Within TASK, tetragonal CsNa$_{2}$PO$_{4}$ (I$\bar{4}$2m) (remark: doubtful) is found to have a direction-averaged hole mass m$_{h}$ (harmonic mean) of 1.776 mₑ.

Within PBEsol, orthorhombic La$_{2}$FeRhGe$_{4}$ (Amm2) (+0.75% isotropic strain within the (010) plane) (remark: doubtful: the average over energy may be far from the value at the Fermi level itself, and can even change the other way) is found to have a DOS near E$_{F}$ (about ±0.2 eV) of 0.494 states/eV per atom.